| Formula | Symmetry | Case | Method | Remark | Result |
|---|---|---|---|---|---|
| gas-phase dissociative ionization e⁻ + Sn(iPr)(NMe2)2 → Sn(iPr)(NMe2) + NMe2⁺ (rearranged) + 2 e⁻ | - | - | B2GP-PLYP-D3(BJ)//ωB97X-D3(BJ) | not checked against measurements | thermochemical threshold energy at 0 K 6.82 eV |
| (111)-oriented CoSi$_{2}$ with a bare surface ending in the atomic planes Si, Co, Si | - | surface Co atom (bonded to 7 Si, and to C of the adsorbate; 0.5 Å below the adsorbate-free surface's top heavy atom) beside intact adsorbed Co2(CO)8, surface coverage 0.91 nm⁻² | r2SCAN on r2SCAN+rVV10 geometries | at best metastable, as a reacted form is lower | Bader charge of Co (ground state) -0.85 e; Bader charge of Co (with the core hole, counting its charge) -0.64 e |
| amorphous Ga2O3 | - | O atom (bonded to 3 Ga at 1.82 to 1.98 Å), defect-free, quenched sample 8 | LAK on r2SCAN geometries | such values missed their lab check; a learned potential made the glass | quadrupole coupling C_Q of ¹⁷O 5.46 MHz |
| anatase titanium dioxide | #141 | (Al$_\text{Ti}$ + N$_\text{O}$) complex, charge +1, spin 1/2, about Cs symmetry, nucleus: Ti with 6 O at 1.91 to 1.97 Å, 4.3 Å from the atom with the most spin, mean of 2 alike | DD-PBE0 on HSE06 geometries | - | isotropic ⁴⁷Ti hyperfine coupling a -1.00 MHz; axial ⁴⁷Ti hyperfine coupling b (A∥ = a + 2b) -0.13 MHz; quadrupole coupling eQVzz/h of ⁴⁷Ti 11.1 MHz; net spin on the atom (in its Voronoi cell) 0.001 electrons |
| bare tetragonal SrTiO3(001), TiO2-ended | - | ordered monolayer of the thiol C12H26S (R-SH → RS* + H*, R = dodecyl, H* on a surface anion), 4.95 molecules/nm², 3 per cell | BEEF-vdW on rev-vdW-DF2 geometries | this kind of calculation missed its lab check; such changes were mostly too negative; protons moved, so the layer isn't quite the equation's product | change in work function on coating (the step in the vacuum level, with no band bending) -0.32 eV |
| α-alumina | - | (Y$_\text{Al}$ + O$_\text{i}$) complex, charge 0, C1 symmetry, local vibrational mode: the highest of 2, mainly a stretch of O-O | DFT (r2SCAN) | its lab check passed, but had no case like this | isotope shift of the harmonic wavenumber (¹⁸O in place of ¹⁶O at the defect's O) -33.3 cm-1; isotope shift of the harmonic wavenumber (¹⁸O in place of ¹⁶O at an O 1.42 Å from the defect's O) -24.5 cm-1 |
| diamond (carbon) | - | (Be$_\text{C}$ + Mg$_\text{C}$) complex, charge +1, spin 1/2, about Cs symmetry, nucleus: C with 3 C at 1.48 to 1.52 Å and 1 Mg at 2.02 Å, with the most spin, mean of 2 alike | DD-PBE0 on HSE06 geometries | - | isotropic ¹³C hyperfine coupling a 71.6 MHz; axial ¹³C hyperfine coupling b (A∥ = a + 2b) 45.1 MHz; net spin on the atom (in its Voronoi cell) 0.386 electrons |
| intermetallic Al$_{6}$Re | #63 | (N$_\text{i}$ + V$_\text{Al}$) complex, vacancy on the 8f Al site, in another hole beside the vacant site | RPBE + defect scattering theory | not checked against measurements; only the initial slope, as a whole at.% may add far less | residual resistivity in the dilute limit (averaged over directions) 98.6 μΩ cm per at.% |
| CoCp2 adsorbed on AlN(0001), with NH2 on three in four of the top Al atoms and NH3 on the rest | - | 1.00 intact molecules per nm² | RPBE-D3//r2SCAN+rVV10 | not checked against measurements; the slab has an unscreened polarization field | adsorption energy (negative if bound) -0.55 eV |
| polar orthorhombic (Pca21) Hf0.25Zr0.75O2 with Ca on 6.25% of the cation sites and compensating vacancies on 3.12% of the O sites | - | stress-free, one quasi-random Zr23Hf7Ca2O62 cell, uniform polarization reversal with oxygen crossing the cation planes, through Pbcm | DFT-LDA | the same calculation in r2SCAN+rVV10 missed its lab check; real films switch at far lower fields | intrinsic coercive field from the path's steepest slope (forward) 17.5 MV/cm; intrinsic coercive field from the path's steepest slope (backward) 17.4 MV/cm |
| β-Si$_{3}$N$_{4}$(10$\bar{1}$0) termination carrying 4.5 NH$_{2}$ + 4.5 NH per nm² | - | C atom (bonded to 2 H, C and Zn; one of 2 alike) of intact adsorbed ZnEt2, surface coverage 0.76 nm⁻² | PBEsol ΔSCF on r2SCAN+rVV10 geometries | not checked against measurements | core-level C 1s binding-energy shift (relative to C bonded to 2 H, C and Zn in gaseous ZnEt2) -1.83 eV |
| Si substituting for Al at the coincidence interface of IrAl(110) with O-terminated α-quartz SiO2(0001) | - | substituting on the most compressed Al site, one solute atom per 1.27 nm², matched at 10:6 surface cells, rotated by 0°, SiO2 strained by 1.4% and -0.6% | DFT (r2SCAN) | not checked against measurements; an idealized interface, with no sites tried inside the SiO2; the partner has distorted; the host has moments that may be an artifact | segregation energy from a substitutional site in bulk IrAl (negative if bound) -0.80 eV |